Simulation summary

a-(ZrO₂)₀.₄₈(SiO₂)₀.₂₂(TiO₂)₀.₁₈(HfO₂)₀.₁₂ by r2SCAN+rVV10 (remark: a learned potential made the glass) => mass density (ρ) 4.994 g/cm^3, modulus of elasticity in tension 126 GPa, average cation coordination 5.74, mean nearest-neighbour bond distance 2.019 Å, energy of formation -3.44 eV atom⁻¹
a-Al₀.₅₅La₀.₄₅O₁.₀₃₆N₀.₃₀₉ by r2SCAN with HSE06's shift (remark: a learned potential made the glass) => calculated optical band gap (Tauc) 3.91 eV, refractive index (633 nm) 2.023
a-Sn₆Ge₅₀Te₄₄ by r2SCAN+rVV10 (remark: a learned potential made the glass) => mass density (ρ) 5.603 g/cm^3, modulus of elasticity in tension 35.8 GPa, mean coordination 3.13, mean nearest-neighbour bond distance 2.690 Å, energy of formation 0.0572 eV atom⁻¹
a-W₆₂Ni₁₅N₂₃ by r2SCAN meta-GGA (remark: a learned potential made the glass) => mass density (ρ) 15.76 g/cm^3, mean coordination 10.4, mean nearest-neighbour bond distance 2.660 Å, energy of formation 0.116 eV atom⁻¹